Within r²SCAN, F-43m 3C-SiC with Ti impurities filling 6.25% of the C sites (N_Ti = 3.0×10²¹ cm⁻³) (neutral dopant in a 3m configuration, repeated periodically, cell clamped at the dopant-free r2SCAN lattice) (remark: not checked against measurements) is found to have a linear lattice dilation per unit dopant density of 4.48 Å3 and a theoretical shift in band-gap energy when only the dopants' lattice strain is included of 0.026 eV.